rSCAN gives Ga6P5As (Cm, monoclinic) (remark: doubtful: it includes the strain energy of another functional's geometry) a formation energy from the elements of -0.50 eV per atom.
PBE gives ZrTaGe2 (Pmmm, orthorhombic) a formation energy from the elements of -0.31 eV per atom.
PBE predicts that HgZnSeS (P3m1) (3 + 3 superlattice) has a formation energy from the elements of -0.41 eV per atom.
PBE+D3 predicts that cubic inverse perovskite Sr3GeO has a formation energy from the elements of -1.46 eV per atom.
MACE-MPA-0 (machine-learned potential) predicts that NaLiTaNbO6 (R3) (1 + 1 superlattice) has a formation energy from the elements of -2.71 eV per atom.
PBEsol gives Ag2Cu2NiPdSn2 (Pm) (3 + 3 superlattice) a formation energy from the elements of -0.08 eV per atom.
PBE predicts that Mn2Co2SbAs (P-4m2, tetragonal) (periodic 1/1 multilayer) has a formation energy from the elements of -0.11 eV per atom.
r2SCAN predicts that Ca3La3Pb2 (R-3m, rhombohedral) (periodic 2/2 multilayer) has a formation energy from the elements of -0.47 eV per atom.